DFT results

r2SCAN gives the (100) tetragonal PdLaGeN surface in P4/nmm (5.9 Å thick) a surface energy of 1.2 J/m2.
PET-OMat-S (machine-learned potential) gives the (010) orthorhombic CuPt5 surface in Cmmm (11.6 Å thick) a surface energy of 1.8 J/m2.